{"formula": "otherwise H-passivated Si(001)-(2 × 1) surface", "case": "reaction CH3* + H* → CH4(g) (recombinative desorption) at facing atoms of two dimer rows (Si-CH3 and Ge-H), 2.36 nm² cell", "xc": "r2SCAN+rVV10", "saddle-point distance R(C···H) of the bond formed in the reaction [angstrom]": 1.39, "TS bond length of the scissile Si-C bond [angstrom]": 2.48, "TS bond length of the scissile Ge-H bond [angstrom]": 1.84, "TS imaginary frequency (lower bound) [cm⁻¹]": 986}
{"formula": "otherwise H-covered Ge(001)-2×1", "case": "reaction SiH2CH3* + H* → SiH2* + CH4(g) (elimination from an adsorbed fragment; the group's CH3 leaves with the other site's H) at the two atoms of one dimer (Ge-SiH2CH3 and Ge-H), 2.56 nm² cell", "xc": "r2SCAN+rVV10", "R(C-H) in the transition-state geometry, new bond [angstrom]": 1.26, "d(Si–C) at the TS (bond cleaved) [angstrom]": 2.13, "d(Ge–H) at the TS (bond cleaved) [angstrom]": 2.07, "lower bound on the TS imaginary frequency [cm⁻¹]": 670}